Within RPA@r²SCAN, MoIrPt (I4mm) is found to have a formation energy per atom of -0.3 eV/atom.
Al3GaS4Te2 (Cm) was studied in SOGGA, where its V/N equals 25 Å³/atom.